Compound & Space group & Method & Volume [Å³/atom] \\
\hline
tetragonal BaCuIn$_5$ & P4/mmm, no. 123 & WC & 26 \\
rhombohedral Mg$_3$AlGaSe$_6$ & R3m, no. 160 & BLYP & 27 \\